MgO in F-43m was studied in PET-OMat-S+D3(BJ) (machine-learned potential), where its Hill-averaged shear modulus GH equals 51.81 GPa, its modulus of elasticity (Hill average) equals 135.8 GPa, its c11 equals 155.0 GPa, its c12 equals 102.1 GPa and its c44 equals 81.03 GPa. Experiment gives MgO (Fm-3m) a shear modulus of 130 GPa and a Young's modulus of 332 GPa (Kodak Irtran 5).